The (001) surface of SiSn (I213) (14.3 Å film, hydrogen-capped) was studied in HSE06 (remark: doubtful: it includes the strain energy of another functional's geometry), where its surface energy γ relative to the bulk crystal and gas-phase H2 equals -0.035 J m-2.
Within PBEsol, a (010)-oriented Ge5Si surface (P2_1/m, No. 11) (4.0 Å thick hydrogen-passivated film) is found to have a surface energy γ relative to the bulk crystal and gas-phase H2 of 0.282 J m-2.